DFT results

Task: estimate the an independent-particle absorption spectrum (r2SCAN, shifted to HSE06's gap) result for Hg3Cd8SnS12 (P1) (gap: HSE06, wavelength: 589, thickness: 500).
Answer: theoretical height of the onset of absorption above the band gap 0.39 eV, refractive index at 589 nm 2.60 and birefringence at 589 nm 0.216

Q: What does an independent-particle absorption spectrum (r2SCAN, shifted to HSE06's gap) give for In4AsP3 (Amm2, orthorhombic) (gap: HSE06, wavelength: 589, thickness: 500)?
A: The theoretical height of the onset of absorption above the band gap is 0.07 eV, the refractive index at 589 nm is 3.51 and the birefringence at 589 nm is 0.013.

Task: estimate the an independent-particle absorption spectrum (r2SCAN+U, shifted to HSE06's gap) result for Cs4MnF6 (R-3c, rhombohedral) (gap: HSE06, wavelength: 589, thickness: 500).
Answer: theoretical height of the onset of absorption above the band gap 0.87 eV, refractive index at 589 nm 1.54 and birefringence at 589 nm 0.000

Q: What does an independent-particle absorption spectrum (r2SCAN+U, shifted to HSE06's gap) give for Y3VO6 (Cmc2_1, orthorhombic) (gap: HSE06, wavelength: 589, thickness: 500)?
A: The theoretical height of the onset of absorption above the band gap is 0.04 eV, the refractive index at 589 nm is 2.01 and the birefringence at 589 nm is 0.060.

Task: estimate the an independent-particle absorption spectrum (r2SCAN+U, shifted to HSE06's gap) result for double perovskite Sr2FeWO6 (gap: HSE06, wavelength: 589, thickness: 500).
Answer: theoretical height of the onset of absorption above the band gap 0.14 eV, refractive index at 589 nm 2.43 and birefringence at 589 nm 0.239

Q: What does an independent-particle absorption spectrum (r2SCAN, shifted to HSE06's gap) give for CaGaO(BO3) (Ccc2, orthorhombic) (gap: HSE06, wavelength: 589, thickness: 500)?
A: The theoretical height of the onset of absorption above the band gap is 0.21 eV, the refractive index at 589 nm is 1.64 and the birefringence at 589 nm is 0.030.

Q: What does an independent-particle absorption spectrum (r2SCAN, shifted to HSE06's gap) give for GaGeTe (R-3m) (gap: HSE06, wavelength: 589, thickness: 500)?
A: The theoretical height of the onset of absorption above the band gap is 0.52 eV, the refractive index at 589 nm is 3.55 and the birefringence at 589 nm is 0.040.

Q: What does an independent-particle absorption spectrum (r2SCAN+U, shifted to HSE06's gap) give for MnTeO3 (Pnma, orthorhombic) (gap: HSE06, wavelength: 589, thickness: 500)?
A: The theoretical height of the onset of absorption above the band gap is 0.15 eV, the refractive index at 589 nm is 2.21 and the birefringence at 589 nm is 0.132.